Calculations on the point defect Mo_{V} in orthorhombic AgMgVO4 (space group Pnma) with r2SCAN with HSE06 band edges (remark: further charges may be stable) yield an E(1+/0) - E_VBM of 2.96 eV and an E_CBM - E(1+/0) of 0.86 eV.